Calculated properties

With PBEsol+DMFT, we obtain for Mo2CrNiN (P4/mmm) a maximum long-time d-shell magnetic moment in the paramagnetic phase of 0.607 μ_B, a maximum instantaneous local moment of a d shell of 2.095 μ_B and a quasiparticle mass enhancement of 1.450.
Calculations on BaSrMnZn2As2O2 (I4mm) with PBEsol+DMFT yield a maximum long-time d-shell magnetic moment in the paramagnetic phase of 4.666 μ_B and a maximum instantaneous local moment of a d shell of 4.698 μ_B.
With PBEsol+DMFT, we obtain for B2 CoGa (Pm$\bar{3}$m) a maximum long-time d-shell magnetic moment in the paramagnetic phase of 0.202 μ_B, a maximum instantaneous local moment of a d shell of 1.370 μ_B and a quasiparticle mass enhancement of 1.486.
With PBEsol+DMFT, we obtain for tetragonal HfCo$_{4}$Ge$_{6}$ (I$\bar{4}$2m) a maximum long-time d-shell magnetic moment in the paramagnetic phase of 0.090 μ_B, a maximum instantaneous local moment of a d shell of 1.344 μ_B and a quasiparticle mass enhancement of 1.192.